Calculated properties

cesium gold fluoride (Cs$_2$AuF) in Pmmm, #47 | r²SCAN+rVV10 | calculated density: 6.04 g/cc | cohesive energy: 3.15 eV per atom
rubidium lanthanum protactinium oxide (RbLa$_2$PaO$_6$) in P$\bar{3}$m1, #164 | r2SCAN meta-GGA | calculated density: 6.91 g/cc | energy relative to competing phases: 11 meV per atom | cohesive energy: 6.71 eV per atom
strontium tin sulfide (SrSnS$_2$) in Pm, #6 | vdW-DF3-opt2 | calculated density: 4.29 g/cc | energy relative to competing phases: 6 meV per atom
thorium rhodium boride (ThRh$_2$B$_2$) in I4/mmm, #139 | DFT (PBEsol) | calculated density: 10.76 g/cc | density of states at the Fermi level: 0.31 per eV per atom
KIO3 in P1 | r2SCAN meta-GGA | calculated density: 3.98 g/cc | energy relative to competing phases: -95 meV per atom | cohesive energy: 3.12 eV per atom [lab value: KIO3 (triclinic, P1): density 3.89 g/cm³]
InAlI4 in I41/a | r²SCAN+rVV10 | calculated density: 4.46 g/cc | energy relative to competing phases: 33 meV per atom | cohesive energy: 2.70 eV per atom
TlPbTe2F2 in P4mm | r²SCAN+rVV10 | calculated density: 7.22 g/cc | energy relative to competing phases: 85 meV per atom | cohesive energy: 3.34 eV per atom | density of states at the Fermi level: 0.15 per eV per atom
SrHg$_3$Pb intermetallic in I4mm, #107 | r2SCAN meta-GGA | calculated density: 10.12 g/cc | cohesive energy: 1.51 eV per atom | density of states at the Fermi level: 0.39 per eV per atom
Hg(NH$_2$)Br in Pmma, #51 | vdW-DF3-opt2 | calculated density: 5.97 g/cc | energy relative to competing phases: 126 meV per atom
titanium technetium ruthenium antimonide (TiTcRuSb) in P4mm, #99 | r²SCAN+rVV10 | calculated density: 9.83 g/cc | energy relative to competing phases: 201 meV per atom | cohesive energy: 5.60 eV per atom | density of states at the Fermi level: 0.13 per eV per atom
barium palladium platinum oxide (BaPdPtO$_4$) in Pnma, #62 | r2SCAN meta-GGA | calculated density: 7.68 g/cc | cohesive energy: 4.68 eV per atom
Cs$_2$ZrSeCl$_4$ in Immm, #71 | r2SCAN meta-GGA | calculated density: 3.11 g/cc | energy relative to competing phases: 27 meV per atom | cohesive energy: 3.99 eV per atom
Na$_2$Sm$_3$O(BO$_3$)$_3$ in P1, #1 | r2SCAN meta-GGA | calculated density: 4.90 g/cc
LiLuTl2 in I4/mmm | r2SCAN meta-GGA | calculated density: 10.47 g/cc | energy relative to competing phases: 12 meV per atom | cohesive energy: 2.84 eV per atom | density of states at the Fermi level: 0.37 per eV per atom
Sc$_2$BeZn intermetallic in Fm$\bar{3}$m, #225 | r2SCAN meta-GGA | calculated density: 3.94 g/cc | energy relative to competing phases: 63 meV per atom | cohesive energy: 3.55 eV per atom | density of states at the Fermi level: 0.71 per eV per atom
NbAu$_2$ intermetallic in P6/mmm, #191 | r2SCAN meta-GGA | calculated density: 15.67 g/cc | energy relative to competing phases: -29 meV per atom | cohesive energy: 4.56 eV per atom | density of states at the Fermi level: 0.27 per eV per atom